Simulation summary

Crystal  Space group  System  Method  Remark  Result
NbCl4⁻ + t-Bu channel of dissociative electron attachment to gas-phase Nb(tBu)Cl4  -  -  ωB97M-V//ωB97X-D3(BJ)  not checked against measurements  thermodynamic threshold (T = 0 K) -1.58 eV
IrAl3  No. 194  free-standing 0.85 nm thick (11-20) film, 4 atomic layers  RPBE on rescaled r2SCAN geometries  this method missed its lab check on elements' work functions  work function Φ 4.47 eV